We ran GGA-PBEsol on a 2-atom Mo cluster on Si(100)-(2×1), with one H on each dimer atom (lowest form found, including any reaction with the surface) (remark: the same calculation in r2SCAN+rVV10 missed its lab check; it reacts with the surface, and a lower structure may well be missing) and found that its formation energy per atom with respect to bulk metal is 2.61 eV and its Eb = (E_slab + n E_atom − E_cluster/slab)/n is 4.51 eV.